First-principles data

exchange reaction SiHCl3(g) + SiH2I2(g) → SiHCl2I(g) + SiH2ClI(g) by transition-state theory with Eckart tunneling on ωB97M-V//ωB97X-D3(BJ) (remark: not checked against measurements) -> log10 of the rate constant in cm³ molecule⁻¹ s⁻¹ (100 °C, high-pressure limit) -38.4, log10 of the rate constant in cm³ molecule⁻¹ s⁻¹ (200 °C, high-pressure limit) -33.4, log10 of the rate constant in cm³ molecule⁻¹ s⁻¹ (300 °C, high-pressure limit) -30.1, log10 of the rate constant in cm³ molecule⁻¹ s⁻¹ (400 °C, high-pressure limit) -27.8
the gas-phase reaction LiCl → Li + Cl by a collision-limit estimate on CCSD(T)//PBE0-D3(BJ) (remark: not checked against measurements) -> log10 of an upper bound on the high-pressure rate constant in s⁻¹ (200 °C) -35.9, log10 of an upper bound on the high-pressure rate constant in s⁻¹ (300 °C) -27.0, log10 of an upper bound on the high-pressure rate constant in s⁻¹ (400 °C) -20.7
monoclinic ScAl7N8 [#8], substitutional C impurity at the Al site (C_Al), an ordered alloy, on the 2a site with 4 N neighbours at a mean 1.91 Å by HSE (remark: this method missed its lab check) -> highest stable charge 1 e
clean W(110) surface, surface W atom (bonded to 10 W, and to Hf of the adsorbate; 0.1 Å below the adsorbate-free surface's top heavy atom) beside intact adsorbed Hf(OMe)4, coverage 0.88 per nm² by r2SCAN on r2SCAN+rVV10 geometries -> Bader charge of W (ground state) -0.34 e, Bader charge of W (with the core hole, counting its charge) -0.95 e
interstitial H near the pseudomorphic Al0.5Ga0.5N/GaN(0001) interface, 5.3 Å into the GaN from interface 1, the Ga face, (0001), of GaN against Al0.5Ga0.5N, bonded to 1 N at charge +1, bonded to 3 Ga at charge -1 by r²SCAN (remark: one site in one model; one charge is only metastable; the same calculation in HSE06 missed its lab check) -> transition level above valence band of GaN (+1/0) 3.09 eV
gas-phase dissociative electron attachment e⁻ + Ta(NEt2) → Ta + NEt2⁻ by CCSD(T)//ωB97X-D3(BJ) (remark: not checked against measurements; an atom's spin-orbit lowering may be too small) -> thermochemical threshold energy at 0 K 2.80 eV
Pt(PF3)4 adsorbed on the clean Cu(111) surface, coverage 1.14 per nm², reacted: split into PtP4F11 (on Cu) and F (on Cu), 1 P-F bond opened by rev-vdW-DF2 (remark: the same calculation in r2SCAN+rVV10 missed its lab check; other products may be lower) -> reactive adsorption energy from the gas (negative if exothermic) -0.61 eV
CH3NC(CH3)(O)NCH3 adsorbed on Ir(111) by r2SCAN+rVV10//rev-vdW-DF2 (remark: the same calculation in rev-vdW-DF2 missed its lab check) -> formation energy (against CH4(g), NH3(g), H2O(g) and H2(g)) 4.38 eV
dissociation of adsorbed cyclo[C(C(C)(CH3))CCC(CH2)CHCH] into cyclo[C(C(C)(CH3))CCC(CH)CHCH]* and H* on Ru(0001) by harmonic transition-state theory on RPBE//rev-vdW-DF2 -> log10 of the forward rate constant in s⁻¹ (200 °C) 5.0, log10 of the forward rate constant in s⁻¹ (300 °C) 6.5, log10 of the forward rate constant in s⁻¹ (400 °C) 7.5, log10 of the backward rate constant in s⁻¹ (300 °C, per site at unit coverages) 9.2
the first transition state in the aqueous cleavage of the Si-N bond of Si(OH)3-NHSiH3 (a cluster model of silicon nitride) by HF, 3 further explicit waters, etchant at 1 mol/L, associative path; at this point: Si-F forms by ωB97M-V/SMD//B3LYP-D4 -> Si-N Wiberg bond order (bond to the leaving group) 0.51, intrinsic atomic orbital charge on the central Si 1.88 e, intrinsic atomic orbital charge on the leaving N -0.94 e, Si-F Wiberg bond order (forming bond) 0.15
tetragonal Hf2Si [#140], stoichiometric crystal by PBEsol + transition-state theory with r2SCAN vibrations (remark: the same calculation in r2SCAN missed its lab check on diffusion in compounds; a lower path may exist) -> Arrhenius activation energy at 300 °C of the net-transport (not tracer) diffusivity of Si (along c) 4.22 eV, log10 of the net-transport (not tracer) diffusivity of Si in cm²/s at 100 °C (along c) -57.0, log10 of the net-transport (not tracer) diffusivity of Si in cm²/s at 300 °C (along c) -37.1, log10 of the net-transport (not tracer) diffusivity of Si in cm²/s at 400 °C (along c) -31.6
interstitial H near the interface of amorphous Al2O3 on amorphous In3GaZn2O8, 0.5 Å into the amorphous In3GaZn2O8 from interface 1, bonded to 1 O at charge +1, bonded to 1 In + 1 Zn at charge -1 by r²SCAN (remark: one site in one model; shallow levels aren't counted; its depth differs with its charge) -> stable charge across the gap of amorphous In3GaZn2O8 1 e
an isolated pair of neutral He and Mg atoms, lowest electronic state found, relative to the separate atoms by scalar-relativistic CCSD(T) (remark: not checked against measurements) -> interaction energy (3.25 Å apart) 0.044 eV
interstitial H in a non-crystalline In-Ga-Zn mixed oxide (In:Ga:Zn = 3:1:1 by moles of metal) by HISS (remark: a learned potential made the glass; not checked against measurements) -> standard deviation over sites of the transition level (+1/-1, counting only the hydride at -1) 0.20 eV
3-layer-thick MoSe2 film with an AbA–CaC–AcA stacking pattern, sites lettered from the bottom, anions in capitals by optB86b-vdW (remark: not checked against measurements) -> mean electrostatic potential at layer 2's atoms minus layer 1's (from the bottom) 58.3 mV, mean electrostatic potential at layer 3's atoms minus layer 2's (from the bottom) -8.1 mV
C [Fd-3m], V on C's site, neutral, 1 unpaired electron, 1e20 defects/cm³ by r2SCAN + T-matrix and Boltzmann transport (remark: this method missed its lab check; leaves out scattering by the defect's spin or reorientation; rough, as its electronic state depends on the k-points) -> lattice thermal conductivity at 200 K 779 W/(m K), lattice thermal conductivity at 400 K 439 W/(m K), lattice thermal conductivity at 600 K 390 W/(m K)